## Ni(tmeda)(C2H4)Cl adsorbed on Ni(111), tmeda: tetramethylethylenediamine
rev-vdW-DF2 results
remark: some starts fell apart, so it may be short-lived
minimum adsorbate–surface N–Ni distance: 2.23 angstrom